Simulation summary

EuTh4As5 (C2/m) | r2SCAN+rVV10 | states at the Fermi level 0.51 per eV per atom
Sc4GaC2As (P-6m2) | r2SCAN meta-GGA | interband ε2 (3 eV) 6.7 | interband ε2 (5 eV) 8.4
RbLuZnS3 (Cmcm) | r2SCAN+rVV10 shifted to the HSE06 gap | refractive index at 589 nm (along a) 2.29 | refractive index at 589 nm (along b) 2.17 | refractive index at 589 nm (along c) 2.30
La8As3NSe4 (R-3m) | r2SCAN+rVV10 | states at the Fermi level per eV per atom of its element (La 5d) 0.57 | states at the Fermi level per eV per atom of its element (La 4f) 0.090 | states at the Fermi level per eV per atom of its element (As 4s) 0.002 | states at the Fermi level per eV per atom of its element (As 4p) 0.066 | states at the Fermi level per eV per atom of its element (N 2p) 0.036 | states at the Fermi level per eV per atom of its element (Se 4p) 0.056
Mg4Zn2In5 (P2/m) | r2SCAN meta-GGA | electrons per atom (filled shells, Zn 3d) 10 | band centre from the Fermi level (filled shells, Zn 3d) -7.78 eV | electrons per atom (filled shells, In 5s) 1.4 | band centre from the Fermi level (filled shells, In 5s) -5.34 eV | electrons per atom (filled shells, In 5p) 2.6 | band centre from the Fermi level (filled shells, In 5p) -3.14 eV
C12H4Br4O2 (P2_1/c) | r2SCAN+rVV10 | electron density of states mass 6.7 m_e | effective density of conduction states at 300 K 4.4e+20 per cm³ | distance to the next conduction band 0.00 eV | hole mass 2.7 m_e | hole density of states mass 4.1 m_e | effective density of valence states at 300 K 2.1e+20 per cm³
Fr2KLaI6 (Fm-3m) | r2SCAN+rVV10 shifted to the HSE06 gap | refractive index at long wavelengths 1.82 | electronic permittivity 3.31 | refractive index at 589 nm 1.88 | Abbe number 21 | onset of direct absorption at 1 per μm 4.46 eV | computed onset above band gap 0.07 eV
Ti6Sn2Sb (P-62m) | r2SCAN meta-GGA | electrons per atom (filled shells, Ti 3d) 3.0 | band centre from the Fermi level (filled shells, Ti 3d) -1.39 eV | electrons per atom (filled shells, Sn 5s) 1.4 | band centre from the Fermi level (filled shells, Sn 5s) -8.15 eV | electrons per atom (filled shells, Sn 5p) 3.2 | band centre from the Fermi level (filled shells, Sn 5p) -2.91 eV